First-principles data

PET-OMAD-S (machine-learned potential) run on PtAgRh3 in #160 finished: bulk modulus = 229 GPa
MACE-MPA-0 (machine-learned potential) run on TaNbN2 in #38, +0.5% axial strain in the [100] direction finished: volume = 11 Å³ per atom